Computed values

HSE gives a two-dimensional crystal of Mo1 S1 Se3 W1 [Cm, #8] (1 layer) (remark: doubtful) an ionization potential (IP) of 5.89 eV.
LDA predicts that a cobalt substitutional on manganese (site 1 of 2) in Fe3 Ge2 Mn3 [Amm2, #38] (16.7% Co) has a density of states N(E) averaged over approximately EF ± 0.4 eV of 1.184 states/eV per atom, a spin polarization near the Fermi level of -3.51 %, a total spin moment ms of the cell of 19.13 μB and a largest atomic spin magnetic moment of 1.746 μB.